Calculated properties

According to HSE06 ΔSCF on r²SCAN+rVV10 geometries, a surface Zr atom (bonded to 6 O, and to O of the adsorbate; 1.4 Å below the adsorbate-free surface's top heavy atom) beside intact adsorbed MoO2Cl2 on bare monoclinic ZrO2(-111) (coverage 0.75 per nm²) (remark: its lab check passed, but had no case like this; its calibration, in a metal, may not carry over; at best metastable, as a reacted form is lower; less sure for a transition metal in a compound) has a BE(Zr 3d5/2) relative to E_vac of the surface prior to adsorption (single-line experimental calibration) of 186.70 eV.